DFT results

Zn-doped Ir Σ5 (310)[001] symmetric tilt grain boundary (fcc) (area per solute atom of 0.94 nm²) was studied in DFT (PBEsol) (remark: the same calculation in r2SCAN missed its lab check), where its segregation energy from a substitutional site in bulk Ir (negative if bound) (most stable site) equals -0.36 eV.